ZnO in P4/mmm, -3% biaxial strain parallel to (001) by rev-vdW-DF2 => energy relative to the unstrained cell 45.56 meV/atom, mean in-plane stress, positive in tension -18.18 GPa
Mg<sub>3</sub>Au in P6<sub>3</sub>/mmc, +1.6% biaxial strain parallel to (0001) by SevenNet-l3i5 (machine-learned potential) => energy relative to the unstrained cell 3.528 meV/atom, mean in-plane stress, positive in tension 1.667 GPa
Ruddlesden-Popper Sr<sub>3</sub>Fe<sub>2</sub>O<sub>6</sub>, -2.4% biaxial strain parallel to (110) by rigid-ion Morse (force field) => energy relative to the unstrained cell 13.08 meV/atom, mean in-plane stress, positive in tension -6.532 GPa
Sc<sub>3</sub>AlN<sub>4</sub> in R-3m, uniaxial strain ε = -1.6% along [0001] by PET-MAD-S 1.6+D3(BJ) (machine-learned potential) => energy relative to the unstrained cell 3.713 meV/atom, uniaxial stress, positive in tension -7.243 GPa
Fe2Mn in I4/mmm, -3% uniaxial strain along [110] by LAK (remark: doubtful) => energy relative to the unstrained cell -1.798 meV/atom, uniaxial stress, positive in tension 1.082 GPa
MgGaAlO<sub>4</sub> in Imma, +2% biaxial strain in (001), no Poisson relaxation by PET-OMAD-S (machine-learned potential) => energy relative to the unstrained cell 9.318 meV/atom, mean in-plane stress, positive in tension 7.117 GPa
InGa<sub>2</sub>N<sub>3</sub> in P6<sub>3</sub>mc, -1% biaxial strain parallel to (0001) by GFN1-xTB (tight binding) => energy relative to the unstrained cell 1.621 meV/atom, mean in-plane stress, positive in tension -1.849 GPa
SiGe<sub>9</sub> in Imm2, -1.5% biaxial strain parallel to (100) by GFN1-xTB (tight binding) => energy relative to the unstrained cell 4.344 meV/atom, mean in-plane stress, positive in tension -1.896 GPa